{"compound": "bare Cu(100) surface", "system": "ordered monolayer of the carboxylic acid C9H18O2 (R-COOH → RCOO* + ½ H2, R = octyl), grafting density 5.26 molecules/nm², 2 per simulation cell", "method": "BEEF-vdW on rev-vdW-DF2 geometries", "remark": "this kind of calculation missed its lab check; such changes were mostly too negative", "ΔΦ [eV]": -0.63}
{"compound": "adsorbate-free monoclinic HfO2(001) surface", "system": "ordered monolayer of the thiol C4H10S (R-SH → RS* + H*, R = butyl, H* on a surface anion), grafting density 3.79 molecules/nm², 1 per simulation cell", "method": "BEEF-vdW on rev-vdW-DF2 geometries", "remark": "this kind of calculation missed its lab check; such changes were mostly too negative", "change in work function after coating, taken as the vacuum-level step with band bending neglected [eV]": -1.18}
{"compound": "alpha-phase Al2O3 with a clean exposed (0001) plane", "system": "ordered monolayer of the carboxylic acid C9H18O2 (R-COOH → RCOO* + H*, R = octyl, H* on a surface anion), grafting density 2.56 molecules/nm², 1 per simulation cell", "method": "rev-vdW-DF2", "remark": "this kind of calculation missed its lab check; such changes were mostly too negative", "change in work function after coating, taken as the vacuum-level step with band bending neglected [eV]": -1.21}
{"compound": "bare Mo(110) surface", "system": "ordered monolayer of the carboxylic acid C13H23F3O2 (R-COOH → RCOO* + ½ H2, R = 12,12,12-trifluorododecyl), grafting density 3.58 molecules/nm², 1 per simulation cell", "method": "optB88-vdW on rev-vdW-DF2 geometries", "remark": "this kind of calculation missed its lab check; such changes were mostly too negative; noisy by about 0.05 eV; a carboxylate has bent over, and binds through its carbon too", "ΔΦ [eV]": 0.07}
{"compound": "bare W(110) surface", "system": "ordered monolayer of the phosphonic acid C11H25O3P (R-PO(OH)2 → RPO3H* + ½ H2, R = undecyl), grafting density 3.54 molecules/nm², 1 per simulation cell", "method": "BEEF-vdW on rev-vdW-DF2 geometries", "remark": "this kind of calculation missed its lab check; such changes were mostly too negative", "ΔΦ [eV]": -1.96}
{"compound": "clean Cu2O(111) surface", "system": "ordered monolayer of the phosphonic acid C11H23O3P (R-PO(OH)2 → RPO3H* + H*, R = undec-10-enyl, H* on a surface anion), grafting density 4.84 molecules/nm², 3 per simulation cell", "method": "r²SCAN+rVV10 on rev-vdW-DF2 geometries", "remark": "this kind of calculation missed its lab check; such changes were mostly too negative; a non-stoichiometric surface may be more stable; not every molecule is bonded to the surface; protons moved, so the layer isn't quite the equation's product; includes a rearrangement of the surface", "change in work function after coating, taken as the vacuum-level step with band bending neglected [eV]": -0.78}
{"compound": "bare rutile TiO2(110)", "system": "ordered monolayer of the thiol C8H18S (R-SH → RS* + H*, R = octyl, H* on a surface anion), grafting density 5.23 molecules/nm², 2 per simulation cell", "method": "rev-vdW-DF2", "remark": "this kind of calculation missed its lab check; sensitive to the slab's thickness; such changes were mostly too negative; not every molecule is bonded to the surface; protons moved, so the layer isn't quite the equation's product", "change in work function after coating, taken as the vacuum-level step with band bending neglected [eV]": -1.62}
{"compound": "bare Ru(0001) surface", "system": "ordered monolayer of the phosphonic acid C12H24F3O3P (R-PO(OH)2 → RPO3H* + ½ H2, R = 12,12,12-trifluorododecyl), grafting density 3.17 molecules/nm², 1 per simulation cell", "method": "BEEF-vdW on rev-vdW-DF2 geometries", "remark": "this kind of calculation missed its lab check; such changes were mostly too negative", "ΔΦ [eV]": -1.39}